Simulation summary

## Hf0.5Zr0.5O2 (polar orthorhombic Pca2₁) doped with Gd on 6.25% of the cation sublattice and charge-balanced by vacancies on 1.56% of O sites, (111) film, -2% biaxial strain, one Hf15Zr15Gd2O63 SQS
PBEsol results
remark: not checked against measurements
lattice constant a: 5.208 Å
lattice constant b: 5.022 Å
lattice constant c: 5.069 Å

## w-Al0.67Sc0.33N with 18.8% Ti and 6.25% compensating vacancies on the cation sublattice, stress-free, Al20Sc16Ti9N48 SQS supercell, one configuration
r2SCAN+rVV10 results
remark: not checked against measurements
lattice constant a: 3.431 Å
lattice constant c: 4.464 Å